DFT results

HSE06 on r²SCAN geometries run on InGaZnO4 (amorphous, quench rate = 270 K/ps), Ga atom (bonded to 5 O; 3.97 Å from the defect) at an O vacancy (charge 0; the missing O was bonded to 1 In, 1 Ga and 2 Zn; nearest metals Zn at 1.7 Å, Zn at 1.7 Å, Ga at 1.7 Å, In at 2.4 Å and In at 3.4 Å) (remark: such values missed their lab check; a learned potential made the glass; includes a lasting rearrangement of the glass) finished: ⁷¹Ga NMR quadrupolar coupling parameter C_Q = -11.3 MHz
HSE06-D3(BJ) on r²SCAN+rVV10 geometries run on one S atom on free-standing pristine monolayer h-BN, at the transition state for passing through (remark: bonds of the sheet break open) finished: computed Γ-point energy gap E_g in a supercell with 72 sheet atoms = 3.30 eV
hybrid DFT (HSE06) run on sinoite (Si2N2O), tin-on-silicon substitution, charge -1, spin 1/2, about C1 symmetry, nucleus: Si with 1 O at 1.62 Å and 3 N at 1.72 to 1.75 Å, 3.02 Å from the atom with the most spin (remark: this charge is never the stable one; the isotropic part lacks core polarization) finished: ²⁹Si principal hyperfine coupling constant (smallest in magnitude) = 10.3 MHz, middle principal silicon-29 HFC value by magnitude = 12.7 MHz, largest-magnitude principal component of A(²⁹Si) = 12.9 MHz
PBE0-D3(BJ)//ωB97X-D3(BJ) run on formation of the SH⁺ fragment ion via e⁻ + Ta(SH) → Ta + SH⁺ + 2e⁻ in the gas phase (remark: not checked against measurements; a ground state's spin is unsure; an atom's spin-orbit lowering may be too small) finished: E_th (thermochemical, 0 K) = 13.77 eV
PBE0-D3(BJ) run on the gas-phase reaction SbBr2 → SbBr + Br finished: enthalpy of bond dissociation at 298 K = 265.5 kJ/mol, entropy of reaction, ΔS_rxn (T = 298 K, P = 1 bar) = 105 J/(mol K)
harmonic transition-state theory on r²SCAN+rVV10//rev-vdW-DF2 run on CH3CCCCH3* → CH3CCCCH2* + H* on Co/Si-terminated CoSi2(110) (remark: the same calculation in rev-vdW-DF2 missed its lab check on barriers) finished: log10 of the forward rate constant in s⁻¹ at 200 °C = 9.2, log10 of the forward rate constant in s⁻¹ at 300 °C = 9.6, log10 of the forward rate constant in s⁻¹ at 400 °C = 10.0, log10 of the site-normalized backward rate constant in s⁻¹ at unit coverages, 300 °C = 8.8
PBEsol + Landauer transport run on O_i at the asymmetric 86° GB (8 -9 1 5)/(4 -3 -1 -15), hcp Ru, rank 120 among 143 sites, lowest MLIP energy first, solute density 0.97 nm⁻² (remark: the same calculation in r2SCAN missed its lab check on pure metals' clean boundaries; the solute changed the boundary's structure) finished: segregation-induced change in GB specific resistance = 0.039 fΩ m², AR = 0.855 fΩ m², average probability that an electron coming from the (8 -9 1 5) grain is reflected = 55.4 %, average probability that an electron coming from the (4 -3 -1 -15) grain is reflected = 61.1 %, G/A (Landauer) = 0.6815 ×10¹⁵ S/m²
rev-vdW-DF2 run on α-cristobalite SiO2(101) with 4.9 single silanols per nm², band of the skeletal bend at CH bonded to two C and Hf (mixed with the skeletal bend at Hf bonded to five C, two N and O; bend of CH bonded to two C and Hf; the higher in wavenumber of 2 such; 2 modes per cell) at the reacting site before the step O-Hf(C5H5)(NMe2)2* → O-HfH(C5H5)(NMe2)* + MeN=CH2 (earlier: HfCp(NMe2)3 binds at O-H and loses NMe2 as HNMe2), 1.6 nm² cell (remark: such values missed their lab check in r2SCAN+rVV10) finished: intensity-weighted mean harmonic frequency = 836 cm-1
optB88-vdW//rev-vdW-DF2 run on the reaction HCOOH* → COOH* + H* on Mo(111) (remark: not checked against measurements) finished: reaction energy at infinite separation of the adsorbed species = -0.30 eV
B2GP-PLYP-D3(BJ)//ωB97X-D3(BJ) run on the gas-phase dissociative electron attachment e⁻ + HfEt(NMe2)3 → HfEt(NMe2)2⁻ + NMe2 (remark: not checked against measurements) finished: E_th (thermochemical, 0 K) = 4.04 eV
hybrid DFT (HSE06) run on α-Ga2O3 in No. 167, nitrogen-on-oxygen substitution, net charge -1 e finished: d_N–Ga (2 nearest Ga) = 1.88 Å, N–Ga bond-stretching force constant (2 nearest Ga neighbours) = 12.1 eV/Å², interatomic distance r(N–Ga) to the 3rd through 4th closest Ga atoms = 1.97 Å, N–Ga bond-stretching force constant k (3rd–4th closest Ga atoms) = 7.2 eV/Å²
r²SCAN on HSE06 geometries run on 4H-SiC in P63mc, interstitial H next to interstitial O, 4H polytype, charge 0, spin 1/2, about C1 symmetry (remark: this charge is never the stable one) finished: combined contribution of all carbon atoms to the net spin magnetisation = 0.29 electrons, combined contribution of all hydrogen atoms to the net spin magnetisation = 0.01 electrons, combined contribution of all oxygen atoms to the net spin magnetisation = 0.01 electrons, combined contribution of all silicon atoms to the net spin magnetisation = 0.69 electrons
hybrid DFT (HSE06) run on H_i in an a-HfO2 stack with Ti3AlC(001) electrodes on both sides, at a depth of 4.0 Å into the electrode from interface 1, 7.2×10¹³ cm⁻² (remark: one site in one model; run without spin; only its sign was checked against measurements) finished: electron injection barrier shift (positive = EWF increase) = 0.02 eV
PBEsol on rescaled r²SCAN geometries run on intermetallic NiAl in No. 221, pair of off-center substitutional C atoms on Ni sites, CsCl-type structure, 108-site supercell (remark: not checked against measurements; the lone C has another site of nearly the same energy; may include binding to the vacancy beside C; the two sharing one site, which wasn't tried, may be lower) finished: E_bind for the most energetically favourable geometry found (positive if bound) = 1.502 eV
PBE0-D4//rev-vdW-DF2 run on the sublimation Ta2(OiPr)8(OMe)2(s) → Ta2(OiPr)8(OMe)2(g), molecular crystal, space group P-1, 1 formula unit per primitive cell (remark: the same calculation in rev-vdW-DF2 missed its lab check on differences between like compounds) finished: static sublimation energy without vibrational contributions = 120.5 kJ/mol, enthalpy change on sublimation at 298 K = 118.1 kJ/mol, DFT-D4 dispersion term in the electronic sublimation energy = 146.1 kJ/mol
PBEsol on HSE06 geometries run on alpha-Al2O3 in No. 167, chlorine-on-oxygen substitution complexed with hydrogen at an interstitial site, charge +1, spin 1/2, about C1 symmetry, nucleus: Cl with 4 Al at 2.14 to 2.26 Å, part of the defect, 3.64 Å from the atom with the most spin (remark: this charge is never the stable one; the isotropic part lacks core polarization; in a test radical the isotropic part was over 25% off the all-electron value) finished: ³⁵Cl isotropic hyperfine coupling constant = -0.32 MHz, anisotropic HFCC b for ³⁵Cl (A∥ = a_iso + 2b) = 0.09 MHz
HSE06 on r²SCAN geometries run on a-InGaZnO (In:Ga:Zn = 10:1:1), O atom (neighbours Ga at 1.88 Å (which has 5 O), In at 2.18 Å (5 O), In at 2.31 Å (7 O); 2.91 Å from the defect) at an O vacancy holding two H (charge 0; as two H on metals; the missing O was bonded to 3 In and 1 Zn; nearest metals In at 2.1 Å, In at 2.2 Å, Zn at 2.3 Å, In at 3.1 Å and In at 3.2 Å) (remark: such values missed their lab check; a learned potential made the glass) finished: nuclear quadrupole coupling constant C_Q of ¹⁷O = 3.93 MHz, electric field gradient asymmetry parameter = 0.25
rev-vdW-DF2//r²SCAN+rVV10 run on SiMe3Cl adsorbed on a free monolayer of h-BN, 0.74 intact molecules per nm² (remark: not checked against measurements) finished: E_ads (negative for stable adsorption) = -0.34 eV
r²SCAN ΔSCF on r²SCAN+rVV10 geometries run on hydroxylated monoclinic ZrO2(-111) surface (4.5 bridging OH/nm²), O atom (in HO2; bonded to O, and to 2 Zr of the surface; accepting an H bond from O) of reacted H2O2 (split into HO2 (on Zr) and H (on O)), adsorbate coverage of 0.75 per nm² (remark: not checked against measurements; other products may be lower; less sure, as electrons probably drifted into a level that the hole pulls down) finished: O 1s binding energy shift relative to the O atom bonded to H and O in gas-phase H2O2 = -3.97 eV, final-state (screening) part of the O 1s shift (relative to O bonded to H and O in gaseous H2O2) = -3.25 eV
RPBE//rev-vdW-DF2 run on reaction Al(N(CH3)2)(hfac)* → Al(N(CH3)2)* + hfac* on Al-terminated θ-CuAl2(001), hfac: hexafluoroacetylacetonate (remark: the barrier may be too low, as DFT didn't follow the whole path; the barrier may be far too high, as the path may not begin at the reactant's lowest pose) finished: barrier height from the adsorbed reactant to the transition state = 1.38 eV
r²SCAN+rVV10 run on bare buckled-dimer Si(100), p(2×2) cell, following chlorine adsorption to 10.2 × 10¹⁴ cm⁻², 1.18 nm² surface cell (remark: a rebuilt layer, which a real surface needn't reach) finished: Bader charge state (average net charge) of newly added Cl attached to 1 Si = -0.76 e, mean Cl-Si bond length for added Cl bonded to 1 Si = 2.056 Å
DFT (r2SCAN) run on Cl-covered Si0.5Ge0.5(100)(2×1) (two Cl per dimer, one on each atom), recoil ejection of Cl from the surface, PKA: Cl with 1 Cl–Si bond to the surface, depth from topmost atom: 0.11 Å, direction: outward normal, cell: 1.22 nm², temperature: 0 K (remark: Bader's method divides the host's own bonds unreliably) finished: mean Bader charge on the bonded Si neighbors before the kick = 1.02 e
RPBE//rev-vdW-DF2 run on the reaction SiH4* + Cl* → SiH3* + HCl* on Ni/Si-terminated NiSi(111) (remark: DFT didn't follow the whole path) finished: activation barrier from reactants adsorbed at infinite separation = 1.43 eV
DFT (r2SCAN) run on HfSiO4 in I41/amd, B on Si's site, charge -1 finished: avg. Bader charge (2 O sites, 5.0 Å from defect center) = -1.49 e